crystal & system & method & remark & work function of the uncoated surface [eV] \\
\hline
bare Al(111) & ordered monolayer of the amine C8H19N (R-NH2 → RNH2*, R = octyl), 3.63 molecules per nm², 1 per cell & rev-vdW-DF2 & not checked against measurements & 4.25 \\